Within LDA, Na3BiO4 (I-42m) is found to have a me* of 0.47 m_e.
Mg2Zn3O5 (R3m) was studied in PBEsol, where its me* equals 0.22 m_e.
Within PBE+D3(BJ), GaNbO4 (P2/m) is found to have a me* of 0.58 m_e.
Sr2SeSO2 (Cc) (+3% biaxial strain in the (001) plane, other dimensions held) was studied in PBE+D4, where its me* equals 0.76 m_e.
Ba2LaSbO6 (C2/m) was studied in PW91, where its me* equals 0.60 m_e.
Al₆GaSbAs₆ (No. 44) was studied in PBE+D3, where its me* equals 0.10 m_e.
Cd3Be3S5Se (P3m1) was studied in LDA, where its me* equals 0.21 m_e.
ferroelectric LiTaO3 (R3c) was studied in GLLB-SC (remark: doubtful), where its me* equals 1.26 m_e.
HfTi3O8 (P2/m) (-1.5% biaxial strain in the (100) plane) was studied in PBE+U (remark: doubtful), where its me* equals 0.81 m_e.
Within r2SCAN, ordered Hf₀.₅Ti₀.₅O₂ (No. 115) (12 GPa) (remark: doubtful) is found to have a me* of 1.11 m_e.
Within LDA, ZnMg₅O₆ (No. 12) (ε_[100] = -1.2%, uniaxial) is found to have a me* of 0.34 m_e.
ordered Ge₁.₅Si₁.₅N₄ (No. 146) (+1% isotropic strain within the (0001) plane) was studied in PBE, where its me* equals 0.33 m_e.
HgCs₂S₂ (No. 55) (+2.4% isotropic strain within the (010) plane) was studied in PBEsol, where its me* equals 0.52 m_e.
Within PBEsol, an isolated sheet of MgP₂SnS₆ is found to have a me* of 0.69 m_e.
ordered Ga₀.₇₅Al₀.₂₅N (No. 65) was studied in PBE, where its me* equals 0.23 m_e.
monoclinic HfO₂ (No. 14) (+1.5% isotropic strain within the (100) plane) was studied in PBE, where its me* equals 1.31 m_e.
LuLaO₃ (No. 156) was studied in PBE (remark: doubtful), where its me* equals 1.33 m_e.
Within vdW-DF, ZrHfBa₂O₆ (No. 123) (4.5 GPa) is found to have a me* of 0.50 m_e.
YGa₄InN₆ (No. 8) was studied in r2SCAN, where its me* equals 0.17 m_e.
Al3GaO6 (Cm) (-3% biaxial strain in the (010) plane) was studied in LDA, where its me* equals 0.37 m_e.
Within PW91, Zn₃Hg₃Mg₂S₈ (No. 156) is found to have a me* of 0.11 m_e.
Al₃Ga₂In₂P₇ (No. 119) (ε_[001] = -3%, uniaxial) was studied in r2SCAN, where its me* equals 0.39 m_e.
Within PBEsol, TiHfPb₂O₆ (No. 99) (remark: doubtful) is found to have a me* of 0.46 m_e.
Within PBE, AlGaSc₂O₆ (No. 187) (ε_[0001] = -1.6%, uniaxial) is found to have a me* of 0.56 m_e.
Within PBEsol, ScBaGeH (No. 156) (keeping the BaAlGeH lattice) is found to have a me* of 1.09 m_e.
Within SCAN, Al₂BiLaO₆ (No. 121) (1.5 GPa) is found to have a me* of 0.30 m_e.
Within PBEsol, an isolated sheet of Pb₄S₂SeTe is found to have a me* of 0.15 m_e.
GeSc₄Te₇ (No. 164) (under biaxial strain of +1.6% in the (0001) plane, other dimensions fixed) was studied in rev-vdW-DF2, where its me* equals 0.65 m_e.
Zn₆SSe₃Te₂ (No. 156) was studied in LDA, where its me* equals 0.09 m_e.
Al2SeS (Pmn21) was studied in WC (remark: doubtful), where its me* equals 1.28 m_e.
Ti₃Sr₂BaO₉ (No. 123) was studied in PBEsol, where its me* equals 0.55 m_e.
Ga₂InLuO₆ (No. 164) was studied in PBEsol, where its me* equals 0.26 m_e.